First-principles data

| crystal | space group | theory | remark | result |
|---|---|---|---|---|
| yttrium ruthenium rhodium carbide YRuRh2C | P4/mmm | r²SCAN | - | yttrium 4d density of states at the Fermi energy per eV per yttrium atom 0.069; ruthenium 4d density of states at the Fermi energy per eV per ruthenium atom 0.94; rhodium 4d density of states at the Fermi energy per eV per rhodium atom 1.09; carbon 2p density of states at the Fermi energy per eV per carbon atom 0.091 |
| titanium copper antimonide Ti10CuSb5 | I422 | r²SCAN | - | calculated bandgap energy 0.00 eV |
| Zn2In | Fd-3m | r²SCAN | - | Bader volume averaged over Zn sites 16.0 Å3; Bader volume averaged over In sites 22.2 Å3 |
| LaPdF7 | P21/c | r²SCAN | - | bulk modulus B0 42 GPa |
| barium zirconium oxide Ba2ZrO3 | Immm | r²SCAN | metallic, and in good metals electrons carry most of the heat | ratio of bulk modulus to shear modulus 1.88; longitudinal sound velocity 4.88 km/s; vt 2.72 km/s; vm 3.03 km/s; Debye temperature TD 337 K; minimum lattice thermal conductivity 0.80 W m-1 K-1 |
| magnesium boride MgB | Fmmm | r²SCAN | elastically unstable | stiffness coefficient c11 301 GPa; stiffness coefficient c12 28.4 GPa; stiffness coefficient c13 16.2 GPa; stiffness coefficient c22 281 GPa; stiffness coefficient c23 6.2 GPa; stiffness coefficient c33 188 GPa |
| sodium gallium rhodium oxide Na3Ga2RhO6 | C2/m | HSE06 | - | calculated bandgap energy 4.26 eV |
| vanadium manganese iron germanide VMnFeGe | F-43m | r²SCAN | - | nearest-neighbour Mn–Ge distance 2.46 Å; nearest-neighbour V–Fe distance 2.46 Å; nearest-neighbour V–Mn distance 2.46 Å |
| C12H12N2S2 | P21 | r2SCAN+rVV10 | - | valence-band separation Ev1 − Ev2 0.10 eV |
| barium vanadium oxide BaV7O9 | P4/mmm | r2SCAN+U | - | nearest-neighbour V–O distance 1.91 Å; nearest-neighbour Ba–O distance 2.82 Å |
| lithium lanthanum gadolinium fluoride Li2LaGdF8 | I-4 | r²SCAN | - | occupation n_4f per Gd atom 7.0; occupied Gd 4f band center relative to the valence band maximum -0.48 eV; occupation n_2p per F atom 5.6; occupied F 2p band center relative to the valence band maximum -1.33 eV |
| yttrium scandium telluride Y3ScTe4 | Cmmm | r2SCAN+rVV10 | metallic, and in good metals electrons carry most of the heat | ratio of bulk modulus to shear modulus 2.43; longitudinal sound velocity 4.18 km/s; vt 2.15 km/s; vm 2.41 km/s; Debye temperature TD 236 K; minimum lattice thermal conductivity 0.51 W m-1 K-1 |
| Ba3Pd4Ga4 | I-43m | r²SCAN | - | Bader volume averaged over Ba sites 27.1 Å3; Bader volume averaged over Pd sites 23.2 Å3; Bader volume averaged over Ga sites 21.4 Å3 |
| intermetallic Pt4Zn3Ga | I4/mmm | r²SCAN | - | stiffness coefficient c11 283 GPa; stiffness coefficient c12 171 GPa; stiffness coefficient c13 157 GPa; stiffness coefficient c33 261 GPa; stiffness coefficient c44 73.9 GPa; stiffness coefficient c66 122 GPa |
| PdF4 (palladium tetrafluoride) | Fdd2 | r2SCAN + SOC | - | spin splitting ΔEVB 2 meV; conduction-electron spin splitting 10 meV |
| plutonium osmium boride PuOs3B2 | P6/mmm | r²SCAN | - | density of states at the Fermi energy including spin-orbit interaction 0.66 per eV per atom |